DFT results

We ran DFT-r2SCAN on Sr4As2Se (I-42d) and found that its volumetric mass density is 4.56 g/cm³ and its atomisation energy per atom is 3.86 eV/atom. We ran DFT-r2SCAN on Co2Ni8OsPt9 (No. 87) and found that its volumetric mass density is 16.02 g/cm³, its energy relative to competing phases is 51 meV per atom, its atomisation energy per atom is 5.37 eV/atom and its DOS at E_F is 0.93 per eV per atom. We ran DFT-PBEsol on KNbO3 (P21/c) and found that its volumetric mass density is 3.76 g/cm³ and its energy relative to competing phases is 34 meV per atom. In the lab, KNbO3 (Amm2) shows a density of 4.59 g/cm³ (298 K). We ran r2SCAN+rVV10 on Th2CN (R-3m) and found that its volumetric mass density is 11.14 g/cm³, its atomisation energy per atom is 7.44 eV/atom and its DOS at E_F is 0.311 per eV per atom. When InTi3N2 (No. 194) is calculated with DFT-r2SCAN, the volumetric mass density is 6.26 g/cm³, the energy relative to competing phases is 19 meV per atom, the atomisation energy per atom is 5.78 eV/atom and the DOS at E_F is 0.54 per eV per atom. We ran DFT-r2SCAN on Ir2CuB (No. 194) and found that its volumetric mass density is 16.00 g/cm³, its energy relative to competing phases is 38 meV per atom, its atomisation energy per atom is 6.19 eV/atom and its DOS at E_F is 0.40 per eV per atom. When MoGa2 (No. 70) is calculated with r2SCAN+rVV10, the volumetric mass density is 8.69 g/cm³, the energy relative to competing phases is 83 meV per atom, the atomisation energy per atom is 4.14 eV/atom and the DOS at E_F is 0.41 per eV per atom. When dolomite-type MgSn(BO3)2 is calculated with DFT-r2SCAN, the volumetric mass density is 4.51 g/cm³, the energy relative to competing phases is -22 meV per atom and the atomisation energy per atom is 5.95 eV/atom. We ran DFT-r2SCAN on Sb2SiO5 (C2/c) and found that its volumetric mass density is 5.21 g/cm³, its energy relative to competing phases is 38 meV per atom and its atomisation energy per atom is 4.97 eV/atom. When ordered ZrGeSb0.75As0.25 (No. 99) is calculated with DFT-r2SCAN, the volumetric mass density is 7.34 g/cm³, the energy relative to competing phases is 42 meV per atom, the atomisation energy per atom is 4.73 eV/atom and the DOS at E_F is 0.32 per eV per atom. When EuSb11As12Te35I (Cm) is calculated with r2SCAN+rVV10, the volumetric mass density is 6.07 g/cm³, the energy relative to competing phases is 34 meV per atom and the atomisation energy per atom is 2.76 eV/atom. We ran r2SCAN+rVV10 on PdAuSe4 (No. 10) and found that its volumetric mass density is 7.85 g/cm³, its energy relative to competing phases is -8 meV per atom, its atomisation energy per atom is 3.35 eV/atom and its DOS at E_F is 0.40 per eV per atom. We ran r2SCAN+rVV10 on BaLa2PdPt2 (P21/m) and found that its volumetric mass density is 9.58 g/cm³, its energy relative to competing phases is 14 meV per atom, its atomisation energy per atom is 5.56 eV/atom and its DOS at E_F is 0.56 per eV per atom. When wurtzite mercuric sulfide is calculated with r2SCAN+rVV10, the volumetric mass density is 7.54 g/cm³, the energy relative to competing phases is 44 meV per atom, the atomisation energy per atom is 2.11 eV/atom and the DOS at E_F is 0.00 per eV per atom. In experiments on HgS (phase not stated), the cohesive energy is 398.3 kJ/mol (298 K). In experiments on HgS (trigonal, red, P3121), the density is 8.1 g/cm³ (293 K). When V2W2O11 (P-1) is calculated with r2SCAN+D4, the volumetric mass density is 5.58 g/cm³ and the energy relative to competing phases is 16 meV per atom. When MnRuGa2 (I4/mmm) is calculated with DFT-r2SCAN, the volumetric mass density is 8.79 g/cm³, the atomisation energy per atom is 4.12 eV/atom and the DOS at E_F is 0.284 per eV per atom. We ran DFT-PBEsol on Ta4RePt2 (No. 139) and found that its volumetric mass density is 18.70 g/cm³, its energy relative to competing phases is 59 meV per atom and its DOS at E_F is 0.47 per eV per atom. We ran DFT-r2SCAN on TiPt5Si (No. 63) and found that its volumetric mass density is 16.61 g/cm³, its energy relative to competing phases is 222 meV per atom, its atomisation energy per atom is 6.07 eV/atom and its DOS at E_F is 0.35 per eV per atom. When Hf3ZrC3N (No. 160) is calculated with DFT-r2SCAN, the volumetric mass density is 11.31 g/cm³, the energy relative to competing phases is 7 meV per atom, the atomisation energy per atom is 7.88 eV/atom and the DOS at E_F is 0.14 per eV per atom. We ran r2SCAN+rVV10 on Mg3In6Te8 (No. 164) and found that its volumetric mass density is 5.87 g/cm³, its energy relative to competing phases is 70 meV per atom, its atomisation energy per atom is 2.98 eV/atom and its DOS at E_F is 0.26 per eV per atom. We ran DFT-r2SCAN on LaGa6 (No. 125) and found that its volumetric mass density is 6.50 g/cm³, its energy relative to competing phases is 15 meV per atom, its atomisation energy per atom is 3.40 eV/atom and its DOS at E_F is 0.17 per eV per atom. When MgB2C2 (Cmce) is calculated with DFT-r2SCAN, the volumetric mass density is 2.44 g/cm³, the energy relative to competing phases is -117 meV per atom and the atomisation energy per atom is 6.09 eV/atom. When ordered In0.125Al0.875Sb (No. 5) is calculated with r2SCAN+rVV10, the volumetric mass density is 4.45 g/cm³, the energy relative to competing phases is 2 meV per atom and the atomisation energy per atom is 3.43 eV/atom. When Pd2CuGa (No. 123) is calculated with DFT-r2SCAN, the volumetric mass density is 10.45 g/cm³, the energy relative to competing phases is 17 meV per atom, the atomisation energy per atom is 4.21 eV/atom and the DOS at E_F is 0.18 per eV per atom.